Computed values

RbMg4Bi2Sb (P4/mmm), 121Sb Mössbauer spectrum / r²SCAN+rVV10 / chemical isomer shift of antimony with respect to InSb 1.46 mm/s / Sb quadrupole coupling constant -0.05 mm/s / zz component of the Sb electric-field-gradient tensor in its principal axis system 0.112 ×10²¹ V/m² / Sb-site field-gradient asymmetry parameter 0.00
tetragonal Sr₂Pt₄Ga₃Sb (P4̄m2, no. 115), Sb-121 Moessbauer spectrometry / DFT-r2SCAN / chemical isomer shift of antimony with respect to InSb 1.47 mm/s / Sb quadrupole coupling constant 4.90 mm/s / zz component of the Sb electric-field-gradient tensor in its principal axis system -11.2 ×10²¹ V/m² / Sb-site field-gradient asymmetry parameter 0.00
monoclinic CoSbP (P2₁/c, no. 14), Sb-121 Moessbauer spectrometry / DFT-r2SCAN / chemical isomer shift of antimony with respect to InSb -0.45 mm/s / Sb quadrupole coupling constant 4.28 mm/s / zz component of the Sb electric-field-gradient tensor in its principal axis system -9.76 ×10²¹ V/m² / Sb-site field-gradient asymmetry parameter 0.47
TiSb(PO4)3 (R3c), 121Sb Mössbauer spectrum / DFT-r2SCAN / chemical isomer shift of antimony with respect to InSb 10.56 mm/s / Sb quadrupole coupling constant -0.34 mm/s / zz component of the Sb electric-field-gradient tensor in its principal axis system 0.78 ×10²¹ V/m² / Sb-site field-gradient asymmetry parameter 0.00
hexagonal Ti₁₀In₃Sb₃ (P6̄2m, no. 189), Sb-121 Moessbauer spectrometry / DFT-r2SCAN / chemical isomer shift of antimony with respect to InSb 2.15 mm/s / Sb quadrupole coupling constant 4.75 mm/s / zz component of the Sb electric-field-gradient tensor in its principal axis system -10.8 ×10²¹ V/m² / Sb-site field-gradient asymmetry parameter 0.86
monoclinic Rb₅SbO₅ (C2, no. 5), Sb-121 Moessbauer spectrometry / DFT-r2SCAN / chemical isomer shift of antimony with respect to InSb 6.44 mm/s / Sb quadrupole coupling constant -2.48 mm/s / zz component of the Sb electric-field-gradient tensor in its principal axis system 5.65 ×10²¹ V/m² / Sb-site field-gradient asymmetry parameter 0.54
rhombohedral Zr₃Ru₄Sb (R3̄m, no. 166), Sb-121 Moessbauer spectrometry / DFT-r2SCAN / chemical isomer shift of antimony with respect to InSb 2.99 mm/s / Sb quadrupole coupling constant 0.18 mm/s / zz component of the Sb electric-field-gradient tensor in its principal axis system -0.41 ×10²¹ V/m² / Sb-site field-gradient asymmetry parameter 0.00
MgPt7Sb2P2 (I4/mmm), 121Sb Mössbauer spectrum / DFT-r2SCAN / chemical isomer shift of antimony with respect to InSb -1.04 mm/s / Sb quadrupole coupling constant 4.25 mm/s / zz component of the Sb electric-field-gradient tensor in its principal axis system -9.69 ×10²¹ V/m² / Sb-site field-gradient asymmetry parameter 0.00
monoclinic Pd₈GaSb₂ (C2/m, no. 12), Sb-121 Moessbauer spectrometry / DFT-r2SCAN / chemical isomer shift of antimony with respect to InSb 1.58 mm/s / Sb quadrupole coupling constant -2.35 mm/s / zz component of the Sb electric-field-gradient tensor in its principal axis system 5.35 ×10²¹ V/m² / Sb-site field-gradient asymmetry parameter 0.30
Sr2ScSbO6 (C2/m), 121Sb Mössbauer spectrum / DFT-r2SCAN / chemical isomer shift of antimony with respect to InSb 8.66 mm/s / Sb quadrupole coupling constant -0.25 mm/s / zz component of the Sb electric-field-gradient tensor in its principal axis system 0.57 ×10²¹ V/m² / Sb-site field-gradient asymmetry parameter 0.59
BaCuSb (I41md), 121Sb Mössbauer spectrum / r²SCAN+rVV10 / chemical isomer shift of antimony with respect to InSb 1.66 mm/s / Sb quadrupole coupling constant 7.09 mm/s / zz component of the Sb electric-field-gradient tensor in its principal axis system -16.2 ×10²¹ V/m² / Sb-site field-gradient asymmetry parameter 0.10
orthorhombic V₁₂Ge₃Sb (Pmmm, no. 47), Sb-121 Moessbauer spectrometry / DFT-r2SCAN / chemical isomer shift of antimony with respect to InSb 3.47 mm/s / Sb quadrupole coupling constant -1.11 mm/s / zz component of the Sb electric-field-gradient tensor in its principal axis system 2.53 ×10²¹ V/m² / Sb-site field-gradient asymmetry parameter 0.25
monoclinic Pd₈SbTe₂ (C2/m, no. 12), Sb-121 Moessbauer spectrometry / DFT-r2SCAN / chemical isomer shift of antimony with respect to InSb 0.95 mm/s / Sb quadrupole coupling constant 2.59 mm/s / zz component of the Sb electric-field-gradient tensor in its principal axis system -5.91 ×10²¹ V/m² / Sb-site field-gradient asymmetry parameter 0.78
orthorhombic Pd₂GeSb (Pmc2₁, no. 26), Sb-121 Moessbauer spectrometry / DFT-r2SCAN / chemical isomer shift of antimony with respect to InSb -0.36 mm/s / Sb quadrupole coupling constant -4.15 mm/s / zz component of the Sb electric-field-gradient tensor in its principal axis system 9.47 ×10²¹ V/m² / Sb-site field-gradient asymmetry parameter 0.72
hexagonal BaLaAu₂Sb₂ (P6₃/mmc, no. 194), Sb-121 Moessbauer spectrometry / r²SCAN+rVV10 / chemical isomer shift of antimony with respect to InSb 1.11 mm/s / Sb quadrupole coupling constant 8.17 mm/s / zz component of the Sb electric-field-gradient tensor in its principal axis system -18.6 ×10²¹ V/m² / Sb-site field-gradient asymmetry parameter 0.00
CaAg4Sb2 (R-3m), 121Sb Mössbauer spectrum / DFT-r2SCAN / chemical isomer shift of antimony with respect to InSb 0.69 mm/s / Sb quadrupole coupling constant -1.56 mm/s / zz component of the Sb electric-field-gradient tensor in its principal axis system 3.55 ×10²¹ V/m² / Sb-site field-gradient asymmetry parameter 0.00